First-principles data

crystal  symmetry  theory  remark  bulk-to-shear modulus ratio  longitudinal sound velocity [km s⁻¹]  shear-wave speed c_s [km s⁻¹]  mean sound velocity v_m [km s⁻¹]  Θ_D [K]  theoretical minimum κ_L [W m-1 K-1]
monoclinic BaLaSb₂Se₆  P2₁/c, No. 14  r²SCAN+rVV10  -  1.79  3.33  1.88  2.09  204  0.42
SrNi2V2O8  I41cd  r²SCAN+U  -  1.93  6.00  3.32  3.70  483  1.4
trigonal MgAu₂ZnGa  P3m1, No. 156  r2SCAN  metallic, and in good metals electrons carry most of the heat  2.97  3.68  1.77  2.00  226  0.58
orthorhombic Ba₄CuAg₃  Pmm2, No. 25  r2SCAN  metallic, and in good metals electrons carry most of the heat  2.11  2.56  1.38  1.54  140  0.27
cubic MgCr₂Se₄  Fd3̄m, No. 227  r2SCAN  -  2.46  4.80  2.46  2.76  293  0.69
cubic Sr₃Ni₄Ge₄  I4̄3m, No. 217  r2SCAN  metallic, and in good metals electrons carry most of the heat  1.67  4.91  2.84  3.15  351  0.82
hexagonal Nd₂OSeF₂  P6₃/m, No. 176  r2SCAN  -  1.87  4.85  2.71  3.01  343  0.83
monoclinic In(O₂)F₄  C2/m, No. 12  r²SCAN+rVV10  -  2.49  5.15  2.63  2.95  384  1.1